{"formula": "4H-silicon carbide", "sg": "P63mc", "case": "diffusion of interstitial chromium, path: the lowest for long-range travel within one plane, charge 0", "xc": "DFT-r2SCAN", "remark": "a change of spin could lower the barrier; a rival form or path lies close; the supercell may bias an open shell's anisotropy; a doubtful electronic state; it may have changed its form; not checked against measurements", "migration energy at -2% biaxial strain in the (001) plane [eV]": 2.854, "migration energy at +2% biaxial strain in the (001) plane [eV]": 2.718}